DFT results

Crystal & Space group & System & observed & Method & Remark & E_vac − E_VBM [eV] \\
\hline
ordered Hf0.5Zr0.5O2 & - & (010)-oriented film, approximately 7 Å in thickness, {100}-oriented in the parent tetragonal frame, selenium in place of the outermost oxygen & - & DFT (PBE) & - & 4.42 \\
wurtzite aluminum phosphide(11-20) surface & - & thickness t = 5.8 Å & - & DFT-LDA & - & 5.94 \\
trigonal ordered Ga0.5Al0.5Te & #156 & isolated sheet, 1-layer-thick film & - & HSE06@PBE & doubtful & 5.47 \\
Ta2O5 & Pmmn & (010) surface, 19.5 Å film & - & DFT (PBEsol) & - & 5.64 \\
rhombohedral In2Ga2AlAs5(11-20) surface & #160 & thickness t = 8.3 Å & - & DFT-LDA & - & 5.09 \\
β-indium monoselenide & - & isolated sheet, 2L & - & HSE06+D3(BJ)-ATM & - & 6.13 \\
tetragonal ScYN2(1 1 0) surface & #123 & thickness t = 9.5 Å & - & DFT (PBE) & - & 3.15 \\
trigonal ordered GaAs0.5Sb0.5(11-20) surface & #156 & thickness t = 8.3 Å & - & r2SCAN+rVV10 & - & 5.18 \\
tetragonal lithium gallate (LiGaO2) & #123 & (1 1 0) surface, thickness t = 4.2 Å & - & DFT (PBE) & - & 5.83 \\
Y2Se3 & R-3m & sheet, 2 layers & - & HSE03 & - & 6.94 \\
rhombohedral Bi2SSe2 & #166 & isolated sheet, 3L & - & DFT-LDA & - & 5.76 \\
B3 zinc oxide(1 1 0) surface & - & thickness t = 6.4 Å & ZnO (P63mc): ionisation energy 7.82 eV (photothreshold) & r2SCAN meta-GGA & - & 6.10 \\
tetragonal LaSiGeTaO8(1 0 0) surface & #119 & thickness t = 6.9 Å & - & DFT (PBEsol) & - & 7.16 \\
rhombohedral cadmium chloride (CdCl2) & #166 & isolated sheet, 2L & - & DFT-LDA & - & 8.11 \\
monoclinic MnVSi2(1 0 0) surface & #4 & thickness t = 4.6 Å & - & DFT-LDA & - & 4.79 \\
hexagonal calcium hydride chloride (CaHCl) & #194 & (11-20) surface, thickness t = 7.7 Å & - & DFT (PBE) & - & 5.05 \\